We ran r2SCAN on La$_{3}$CO$_{2}$ (Fddd) and found that its intraband plasma frequency is 3.85 eV, its rms electron group velocity at E$_{F}$ is 6.51 ×10⁵ m/s, its ρλ is 22.1 ×10⁻¹⁶ Ω m², its smallest intraband plasma frequency is 3.59 eV, its maximum plasma energy ħω_p is 4.02 eV and its resistivity × MFP along the best axis is 20.1 ×10⁻¹⁶ Ω m².